DFT results

[HSE06] sapphire (Al2O3), La_Al–Y_Al, global-minimum configuration found for each charge state (remark: not checked against measurements): algebraically smallest eigenvalue of Pij, the elastic dipole tensor, in the 0 charge state (positive if the crystal expands) = 29.8 eV, intermediate eigenvalue of the elastic dipole tensor in charge state 0 (positive for lattice expansion) = 57.5 eV, P1 in the 0 charge state (elastic dipole principal values ordered P1 ≥ P2 ≥ P3, positive for dilatation of the crystal) = 60.4 eV
[r2SCAN] Ti2N [P42/mnm], Cr on Ti's site, rich limits set by the pure elements or spontaneous vacancies, ignoring other compounds (remark: not checked against measurements): heat of solution of bulk chromium at the Ti-rich limit = 1.73 eV, heat of solution of bulk chromium at the N-rich limit = -0.48 eV
[HSE06-D3(BJ)//r2SCAN+rVV10] Cl-terminated Si(100)-(2×1) (one Cl per dimer atom), etch step (*O)2(*SiCl)SiCl + Cl2(g) → (*O)2SiCl2 + *SiCl2 (Cl2 breaking the Si-Si dimer bond; O inserted in two of its back bonds), 1.18 nm² supercell (remark: r2SCAN+rVV10 missed its lab check on barriers; a lower path may exist): barrier height ΔE‡ above the adsorbed pre-reaction complex = 0.97 eV, transition-state energy relative to the separated reactants = 0.78 eV, reverse activation energy = 3.56 eV, overall Ea (max. rise from any state to a later state) = 0.97 eV
[r2SCAN] interstitial H near the pseudomorphic Al0.25Ga0.75As/GaAs(001) interface, 2.8 Å into the Al0.25Ga0.75As from interface 1, bonded to 1 As + 1 Ga at charge +1, bonded to 1 Al at charge -1, Fermi level at the VBM of GaAs, against H2 molecules (remark: one site in one model; not checked against measurements): formation energy of the 0 charge state = 1.92 eV, formation energy of the -1 charge state = 1.90 eV
[transition-state theory on RPBE with r2SCAN+rVV10's prefactor] isolated Re adatom on Au(111) (remark: the same calculation in r2SCAN+rVV10 missed its lab check on barriers): hop frequency per pathway in the easiest direction at 25 °C = 3.5e+10 s⁻¹, hop frequency per pathway in the easiest direction at 100 °C = 7.9e+10 s⁻¹
[transition-state theory with Eckart tunneling on PBE0-D3(BJ)//ωB97X-D3(BJ)] gas-phase ligand exchange Ti(N(CH3)2)4 + SiH(CH3)3 → TiH(N(CH3)2)3 + Si(CH3)3(N(CH3)2) (remark: not checked against measurements; a lower saddle may exist): log10 of the high-pressure-limit rate constant (cm³ molecule⁻¹ s⁻¹) at 100 °C = -26.9, log10 of the high-pressure-limit rate constant (cm³ molecule⁻¹ s⁻¹) at 200 °C = -24.7, log10 of the high-pressure-limit rate constant (cm³ molecule⁻¹ s⁻¹) at 300 °C = -23.3, log10 of the high-pressure-limit rate constant (cm³ molecule⁻¹ s⁻¹) at 400 °C = -22.3
[ωB97X-D3(BJ)] transition state of the gas-phase ligand exchange PtH2(CH3)Cp + AlH3 → PtH3Cp + AlH2(CH3), singlet PES, step 1/2: r(Pt–C) of the scissile bond = 2.11 Å, Pt-C MBO (bond broken on reaction) = 0.76, r(Al–H) of the scissile bond = 1.61 Å, Al-H MBO (bond broken on reaction) = 0.82, Pt-H bond distance (bond that forms during the reaction) = 2.31 Å, Mayer bond order of the Pt–H bond formed in the reaction = 0.10
[LAK on r2SCAN geometries] amorphous In-Ga-Zn oxide (In:Ga:Zn = 2:1:3), Zn atom (neighbours O at 1.97, 2.02 and 2.04 Å; H at 1.70 Å; nearest metal Zn at 2.99 Å; 1.7 Å from the defect) at two interstitial H from a split H2 (charge 0; as one H on metal and a hydroxyl; the metals nearest to either H are Zn at 1.7 Å, Zn at 1.8 Å, Zn at 2.2 Å, In at 2.6 Å and In at 2.8 Å) (remark: such values missed their lab check; a learned potential made the glass): ⁶⁷Zn C_Q = -8.3 MHz, asymmetry parameter of the nuclear quadrupole interaction = 0.69
[HSE06 ΔSCF on r2SCAN geometries] amorphous Ga-Zn oxide (Ga:Zn = 5:1), Ga atom (with a share of the trapped electrons; neighbours O at 1.92, 1.95, 2.00 and 2.01 Å; nearest metal Ga at 2.53 Å; 1.65 Å from the defect) at an O vacancy (charge 0; the missing O was bonded to 3 Ga; nearest metals Ga at 1.5 Å, Ga at 1.6 Å, Ga at 2.3 Å, Ga at 3.4 Å and Ga at 3.4 Å) (remark: not checked against measurements; a learned potential made the glass): Ga 2p core-level binding energy shift relative to the Ga average in the defect-free film = -0.61 eV
[rev-vdW-DF2] diamond(111), with one H on each top C atom, ordered monolayer of the alkene C8H8 (C-H* + R-CH=CH2 → C-CH2CH2R*, R = phenyl), 5.21 molecules per nm², 2 per cell (remark: this kind of calculation missed its lab check): monolayer thickness d between the uppermost atoms of the uncoated substrate and of the molecules, neglecting H = 6.9 Å
[r2SCAN] amorphous In-Ga-O with In:Ga = 1:1, O atom (bonded to 1 In and 2 Ga; 2.69 Å from the defect) at an O vacancy with one H 3.2 Å away (charge -1; as H on metal; the missing O was bonded to 3 In and 1 Ga; the metals nearest to the vacant site are Ga at 1.7 Å, In at 1.8 Å, In at 2.5 Å, Ga at 3.6 Å and Ga at 3.7 Å) (remark: not checked against measurements; a learned potential made the glass; metals trap two of the electrons, and in HSE06 such forms are almost never as stable as charge +1; without the cell's charged background, about 0.2 eV higher per unit of positive charge; with the core hole its sign may differ): O 1s binding energy shift without final-state effects, relative to the O average in the defect-free film = 0.26 eV, initial-state ΔBE(O 1s) vs. the same atom without the defect = 0.26 eV
[LAK on r2SCAN geometries] F-43m GaP containing 7.7×10²⁰ cm⁻³ of Si_Ga defects (3.12% of Ga sites), neutral dopants arranged periodically, fixed undoped r2SCAN cell, without spin-orbit interaction (remark: the same calculation in HSE06 missed its lab check; the sampled k-points may miss some valleys): electron optical effective mass (undoped host, same electron concentration, jellium background) = 0.443 mₑ, unscreened ħω_p (undoped host, same electron count, jellium background) = 1.55 eV
[r2SCAN on HSE06 geometries] monoclinic HfO2 [P21/c], Mg on Hf's site next to S on O's site, charge -1, spin 1/2, on the O site with 3 Hf at a mean 2.08 Å, about C1 symmetry, nucleus: S with 1 O at 2.31 Å, 1 Mg at 2.36 Å and 3 Hf at 2.47 to 2.88 Å, part of the defect and with the most spin (remark: this charge is never the stable one; the isotropic part lacks core polarization): isotropic component of the sulfur-33 hyperfine interaction = 81.2 MHz, dipolar part T of the ³³S hyperfine tensor (A∥ = A_iso + 2T) = 48.6 MHz
[optB88-vdW//rev-vdW-DF2] dissociation of adsorbed SiH2Cl2 into adsorbed SiH2Cl and adsorbed Cl on the Si-terminated (011) surface of PtSi (b < a < c setting) precovered with 15.8 Si per nm², 1.58 nm² surface supercell (remark: the same calculation in rev-vdW-DF2 missed its lab check on clean surfaces' barriers; the search may have missed a lower arrangement of the layer): intrinsic activation energy of the surface step, from the adsorbed reactant = 0.56 eV, transition-state energy relative to the gas-phase reactant = 0.05 eV
[rev-vdW-DF2] Zr(N(CH3)2)2Cp adsorbed on Al-terminated D023-ZrAl3(110) (remark: this method missed its lab check): reaction energy to form it from solid zirconium and gaseous CH4, NH3 and H2 = 5.12 eV
[LAK on r2SCAN geometries] amorphous Ga2O3, O atom (bonded to 3 Ga at 1.84 to 2.13 Å) (the lower in coupling of 2 such), pristine, quenched model 7 (remark: such values missed their lab check; a learned potential made the glass; the sign means little, as η is near 1): electric quadrupole coupling constant C_Q of the O-17 nucleus = -4.85 MHz